DFT results

Co2IrAl4 (I4/mmm) by DFT (r2SCAN) -> net magnetization 0.00 μB per atom